* Pm-3m KMgF3(100) on Pm-3m BaSnO3(100), fit 4: r2SCAN+rVV10 with HSE06 band edges valence band discontinuity ΔEv (positive if higher in KMgF₃) -2.49 eV, conduction band discontinuity ΔEc (positive if higher in KMgF₃) 4.72 eV
* orthorhombic Ag₂GeS₃(100) on a vacancy-ordered double perovskite Cs₂ZrCl₆(111) substrate: r2SCAN+rVV10 with HSE06 band edges valence band discontinuity ΔEv (positive if higher in Ag₂GeS₃) 1.93 eV, conduction band discontinuity ΔEc (positive if higher in Ag₂GeS₃) -1.37 eV
* GaSe(0001) (P6₃/mmc) on a hexagonal MoSe₂(0001) substrate: r2SCAN+rVV10 with HSE06 band edges valence band discontinuity ΔEv (positive if higher in GaSe) -0.113 eV, conduction band discontinuity ΔEc (positive if higher in GaSe) 0.279 eV
* orthorhombic CaTiO₃(001) on a cubic AlP(110) substrate: r2SCAN+rVV10 with HSE06 band edges valence band discontinuity ΔEv (positive if higher in CaTiO₃) -3.28 eV, conduction band discontinuity ΔEc (positive if higher in CaTiO₃) -1.62 eV
* orthorhombic SiS₂(010) on a cubic CsF(100) substrate: r2SCAN+rVV10 with HSE06 band edges valence band discontinuity ΔEv (positive if higher in SiS₂) 0.0125 eV, conduction band discontinuity ΔEc (positive if higher in SiS₂) -3.46 eV
* hexagonal GaS(0001) on an orthorhombic SnS(100) substrate: r2SCAN+rVV10 with HSE06 band edges valence band discontinuity ΔEv (positive if higher in GaS) -1.34 eV, conduction band discontinuity ΔEc (positive if higher in GaS) -0.288 eV
* tetragonal Ga₂AsP(112) [zincblende (110)] on a cubic Cu₃TaS₄(110) substrate: r2SCAN+rVV10 with HSE06 band edges valence band discontinuity ΔEv (positive if higher in Ga₂AsP) 1.05 eV, conduction band discontinuity ΔEc (positive if higher in Ga₂AsP) -0.0352 eV
* P21/c Ba2Bi2O5(100) on P63mc ZnS(10-10) [4H polytype]: r2SCAN+rVV10 with HSE06 band edges valence band discontinuity ΔEv (positive if higher in Ba₂Bi₂O₅) 0.476 eV, conduction band discontinuity ΔEc (positive if higher in Ba₂Bi₂O₅) -0.237 eV
* tetragonal AlInP₂(100) [zincblende (110)] on a tetragonal Ba₄As₂O(001) substrate: r2SCAN+rVV10 with HSE06 band edges valence band discontinuity ΔEv (positive if higher in AlInP₂) -0.481 eV, conduction band discontinuity ΔEc (positive if higher in AlInP₂) 0.574 eV
* tetragonal KAlF₄(001) on a tetragonal TeO₂(100) substrate: r2SCAN+rVV10 with HSE06 band edges valence band discontinuity ΔEv (positive if higher in KAlF₄) -2.43 eV, conduction band discontinuity ΔEc (positive if higher in KAlF₄) 3.15 eV
* F-43m InSb(100) on I-4 BPO4(100): r2SCAN+rVV10 with HSE06 band edges valence band discontinuity ΔEv (positive if higher in InSb) 7.83 eV, conduction band discontinuity ΔEc (positive if higher in InSb) -1.72 eV
* tetragonal AgIn₅Se₈(001) on an orthorhombic SrZrO₃(010) substrate: r2SCAN+rVV10 with HSE06 band edges valence band discontinuity ΔEv (positive if higher in AgIn₅Se₈) 0.476 eV, conduction band discontinuity ΔEc (positive if higher in AgIn₅Se₈) -3.65 eV
* rhombohedral MoS₂(0001) on a hexagonal SrCuAs(0001) substrate: r2SCAN+rVV10 with HSE06 band edges valence band discontinuity ΔEv (positive if higher in MoS₂) -1.19 eV, conduction band discontinuity ΔEc (positive if higher in MoS₂) -0.308 eV
* cubic RbH(100) on a hexagonal MoTe₂(0001) substrate: r2SCAN+rVV10 with HSE06 band edges valence band discontinuity ΔEv (positive if higher in RbH) 0.261 eV, conduction band discontinuity ΔEc (positive if higher in RbH) 2.95 eV
* cubic MgTe₂(110) on a cuprite Cu₂O(110) substrate: r2SCAN+rVV10 with HSE06 band edges valence band discontinuity ΔEv (positive if higher in MgTe₂) 0.107 eV, conduction band discontinuity ΔEc (positive if higher in MgTe₂) -0.103 eV
* trigonal BaZnO₂(10-10) on a cubic BAs(111)B substrate: r2SCAN+rVV10 with HSE06 band edges valence band discontinuity ΔEv (positive if higher in BaZnO₂) -3.19 eV, conduction band discontinuity ΔEc (positive if higher in BaZnO₂) -0.967 eV